First-principles data

Compound	Symmetry	Case	Method	Remark	Result
wurtzite AlN	P6<sub>3</sub>mc	Al-site vanadium	DFT (r2SCAN)	-	Bader charge on V for defect charge state q = +2 2.04 e; Bader charge on V for defect charge state q = +1 1.89 e; Bader charge on V for defect charge state q = 0 1.67 e; Bader charge on V for defect charge state q = -1 1.36 e
2H-WSe<sub>2</sub>	P6<sub>3</sub>/mmc	W-site vanadium	r²SCAN+rVV10	-	Bader charge on V for defect charge state q = 0 1.32 e; Bader charge on V for defect charge state q = -1 1.30 e
ZrO2	P42/nmc	vanadium (V, which isn't a vacancy) on Zr's site	DFT (r2SCAN)	this charge state isn't settled	Bader charge on V for defect charge state q = -3 1.55 e